We ran r2SCAN+rVV10 on FrNa5P2 in Immm and found that its distance between the nearest sodium and phosphorus atoms is 2.74 Å and its distance between the nearest francium and sodium atoms is 3.86 Å.
When K1 Pa1 Pt1 Te3 in Cmcm is calculated with r2SCAN+rVV10, the distance between the nearest platinum and tellurium atoms is 2.68 Å, the distance between the nearest protactinium and tellurium atoms is 2.99 Å and the distance between the nearest potassium and tellurium atoms is 3.47 Å.
When Cu3 Pd12 Zn1 in P4/mmm is calculated with r2SCAN, the distance between the nearest palladium and copper atoms is 2.71 Å, the dNN(Pd–Pd) is 2.71 Å and the distance between the nearest palladium and zinc atoms is 2.72 Å.
When Fr2LiCmI6 in Fm-3m is calculated with r2SCAN+rVV10, the distance between the nearest lithium and iodine atoms is 2.94 Å, the shortest Cm–I bond length is 3.05 Å and the distance between the nearest francium and iodine atoms is 4.24 Å.
We ran r2SCAN+U on Co1 O6 Pt1 Sb1 in P-31c and found that its distance between the nearest platinum and oxygen atoms is 1.99 Å, its distance between the nearest antimony and oxygen atoms is 2.00 Å and its distance between the nearest cobalt and oxygen atoms is 2.11 Å.
When N1 O7 Te2 in Pnma is calculated with r2SCAN+rVV10, the distance between the nearest nitrogen and oxygen atoms is 1.23 Å and the distance between the nearest tellurium and oxygen atoms is 1.90 Å.
We ran r2SCAN+U on Ge2 Mg1 Ni1 O6 in C2/c and found that its distance between the nearest germanium and oxygen atoms is 1.71 Å, its distance between the nearest magnesium and oxygen atoms is 2.02 Å and its distance between the nearest nickel and oxygen atoms is 2.04 Å.
We ran r2SCAN+rVV10 on Br3 Pt1 in R-3 and found that its distance between the nearest platinum and bromine atoms is 2.45 Å.
We ran r2SCAN+rVV10 on Cd1 Cs1 La1 Po3 in Cmcm and found that its distance between the nearest cadmium and polonium atoms is 2.90 Å, its distance between the nearest lanthanum and polonium atoms is 3.30 Å and its distance between the nearest cesium and polonium atoms is 3.87 Å.
When Al2 Ga3 Sc3 in Cmcm is calculated with r2SCAN, the distance between the nearest gallium and aluminum atoms is 2.51 Å and the distance between the nearest scandium and gallium atoms is 2.85 Å.
We ran r2SCAN on Am1 La1 O5 Ra1 Zn1 in Fmmm and found that its distance between the nearest zinc and oxygen atoms is 1.95 Å, its distance between the nearest americium and oxygen atoms is 2.30 Å, its distance between the nearest lanthanum and oxygen atoms is 2.36 Å and its distance between the nearest radium and oxygen atoms is 2.92 Å.
We ran r2SCAN+U on Am2 O8 Ti3 in C2/m and found that its distance between the nearest titanium and oxygen atoms is 1.94 Å and its distance between the nearest americium and oxygen atoms is 2.35 Å.